Simulation summary

Task: estimate the ωB97X-D3(BJ) result for gaseous ZrCpBr2 (name: dibromo(cyclopentadienyl)zirconium).
Answer: vibrational zero-point energy 2.360 eV

Task: estimate the HSE06 on r2SCAN+rVV10 geometries result for an isolated slab with 6 metal-atom layers built from bulk non-polar Pbcn ZrO2 in the (100) orientation (indexed with a = 5.0 Å, b = 5.6 Å, c = 5.2 Å, clean slab biaxially strained by +3%) (remark: not checked against measurements).
Answer: energy of the equally strained parent crystal relative to the unstrained bulk monoclinic (P21/c) phase 113.7 meV per cation

Q: What does harmonic transition-state theory on rev-vdW-DF2 give for the reaction Ti(N(CH3)2)2Cl2* + Al(N(CH3)2)2* → Al(N(CH3)2)2Cl* + Ti(N(CH3)2)2Cl* on Al-terminated γ-TiAl(110) (remark: this method missed its lab check on barriers; close to its periodic image, so may depend on the cell's size; a lower minimum lies just before the saddle)?
A: The log₁₀(k1/s⁻¹), forward step, per site with θ = 1 for each adsorbed reactant, T = 200 °C is 7.7, the log₁₀(k1/s⁻¹), forward step, per site with θ = 1 for each adsorbed reactant, T = 300 °C is 8.7 and the log₁₀(k1/s⁻¹), forward step, per site with θ = 1 for each adsorbed reactant, T = 400 °C is 9.4.

Task: estimate the PBE0-D3(BJ)/SMD//B3LYP-D4 result for the aqueous cleavage of the Si-C bond of Si(OH)3-CH2OH (a cluster model of a low-k film, as made or after a plasma) by acid hydrolysis with H3O⁺ (3 additional explicit water molecules, 1 M etchant, dissociative pathway) (remark: this method missed its lab check; probably too high, as the hydronium must stay beside the bond).
Answer: activation free energy at 25 °C (largest rise from the reactants or any earlier minimum) 177.0 kJ mol⁻¹ and log10(k_Eyring/s⁻¹) per bond at 25 °C with 1 mol/L etchant -18.2